r²SCAN run on amorphous InGaZnO4 of low density (4.75 g/cm³), Zn atom (bonded to 5 O; 3.71 Å from the defect) at an O vacancy (charge 0; the missing O was bonded to 1 In and 2 Ga; nearest metals In at 1.6 Å, Ga at 1.6 Å, Ga at 2.5 Å, Ga at 3.3 Å and Ga at 3.6 Å) (remark: such values missed their lab check; a learned potential made the glass; includes a lasting rearrangement of the glass) finished: zinc-67 quadrupolar coupling C_Q = 24.9 MHz, η (EFG) = 0.13